Simulation summary

Compound, System, Functional, Remark, Jump distance [angstrom], net displacement of the most displaced host atom in the barrier-crossing event [angstrom], Energy barrier for that single jump from its higher-energy side at coarser settings [eV], Activation energy for that single hop out of the deeper well (coarser computational settings) [eV]
organosilica glass (SiCOH) with Si:CH3 = 3:2 (model composition Si₂₇C₁₈O₄₅H₅₄), "one NH3 molecule, bottleneck of one cell, d(center–nearest atom) = 1.74 Å in the unperturbed host, guest–host d_min = 2.08 Å for H···H", r²SCAN+rVV10, "the glass is a bond-switching model; a lower path may be missing; the top is approximate, as no saddle converged", 5.4, 0.8, 0.35, 0.60
amorphous SiO₂ (low density), "one N2 molecule, bottleneck geometry for a single cell: centre to nearest atom of the empty glass 2.89 Å, shortest guest–glass separation N···O 2.94 Å", r²SCAN+rVV10, "the glass is a bond-switching model; the top is approximate, as no saddle converged", 0.8, 0.0, 0.08, 0.08